DFT results

| Formula | Space group | Case | Functional | Electron-phonon interaction constant λ |
|---|---|---|---|---|
| Sc5SeS4 | R-3m | - | linear response in r2SCAN | 0.84 |
| cubic Na2PPd6 | Fm-3m, #225 | - | linear response in r2SCAN | 0.21 |
| Nb2C | P-3m1 | - | linear response in r2SCAN | 0.21 |
| tetragonal Mo2Si | I4/mcm, #140 | - | linear response in r2SCAN | 0.67 |
| orthorhombic Ge2Sc | Cmcm, #63 | - | linear response in r2SCAN | 0.50 |
| monoclinic C3Nb2Ti | C2/m, #12 | - | linear response in r2SCAN | 0.674 |
| cubic GaNSc3 | Pm-3m, #221 | - | linear response in r2SCAN | 0.19 |
| hexagonal Pd2Ge | P-62m | - | linear response in r2SCAN | 0.31 |
| hexagonal GeNiPd | P-62m, #189 | spin-orbit: if heavy | linear response in r2SCAN | 0.24 |
| rhombohedral GeSSc2 | R-3m, #166 | - | linear response in r2SCAN | 0.17 |
| rock-salt TiC | Fm-3m | - | linear response in r2SCAN | 0.21 |
| rhombohedral Al3CuY2 | R-3m, #166 | spin-orbit: if heavy | linear response in r2SCAN | 0.37 |
| orthorhombic Ir2SiZr | Cmcm, #63 | - | linear response in r2SCAN | 0.46 |
| monoclinic GaPdY2 | P21/m, #11 | - | linear response in r2SCAN | 0.41 |
| monoclinic As2Cu3Sr | C2/m, #12 | - | linear response in r2SCAN | 0.43 |
| ScZr3N4 | R-3m | spin-orbit: if heavy | linear response in r2SCAN | 0.71 |
| orthorhombic SY2Zn | Cmcm, #63 | - | linear response in r2SCAN | 0.51 |
| marcasite-type CuSe2 | - | - | linear response in r2SCAN | 0.45 |
| trigonal S3Sc2Y | P-3m1, #164 | - | linear response in r2SCAN | 0.83 |
| cubic Pt7Sb | Fm-3m, #225 | - | linear response in r2SCAN | 0.68 |
| TiVC2 | R-3m | - | linear response in PBEsol | 0.48 |
| monoclinic Ca4Cu | C2/m, #12 | - | linear response in r2SCAN | 0.18 |
| La3ZrO | Pm-3m | - | linear response in r2SCAN | 0.70 |
| orthorhombic Ho3S4 | Cmmm, #65 | - | linear response in r2SCAN | 0.26 |